Calculations on CNTaTi [P4/mmm] with DFT-r2SCAN yield a shear modulus G of 216 GPa and a modulus of elasticity of 528 GPa.
With DFT-r2SCAN, we obtain for RbKNaAlH2F4 [P42/mmc] a shear modulus G of 28 GPa and a modulus of elasticity of 69 GPa.
Calculations on AlCa3GeTe2 [R3m] with r²SCAN+rVV10 yield a shear modulus G of 31 GPa and a modulus of elasticity of 77 GPa.
Calculations on Ba7LaSi16 [P-3m1] with r²SCAN+rVV10 yield a shear modulus G of 45 GPa and a modulus of elasticity of 108 GPa.
With r²SCAN+rVV10, we obtain for InSbTe [P-3m1] a shear modulus G of 16 GPa and a modulus of elasticity of 44 GPa.
With DFT-r2SCAN, we obtain for GeLi2Pt [F-43m] a shear modulus G of 42 GPa and a modulus of elasticity of 110 GPa.
Calculations on Bi12Mg36N11 [P4/mmm] with DFT-r2SCAN yield a shear modulus G of 50 GPa and a modulus of elasticity of 122 GPa.
Calculations on ordered Hf0.5Zr0.5Cl4 [I-4m2] with r²SCAN+rVV10 yield a shear modulus G of 29 GPa and a modulus of elasticity of 73 GPa.